Boltzmann equation in the hybrid HSE06 predicts that Y$_{4}$NiMn$_{3}$O$_{12}$ [P$\bar{1}$] (temperature: 300) has a mean width of the phonons, as a share of their frequency, at 300 K by the Boltzmann equation in HSE06 of 2.09 % and a share of the lattice thermal conductivity that is tunnelling between modes at 300 K by the Boltzmann equation in HSE06 of 10.30 %.
Boltzmann equation in the hybrid HSE06 gives Ag$_{2}$Cr$_{2}$O$_{7}$ [P$\bar{1}$] (remark: relaxed again to an a axis 26% longer than its try's) a mean width of the phonons, as a share of their frequency, at 300 K by the Boltzmann equation in HSE06 of 30.82 %.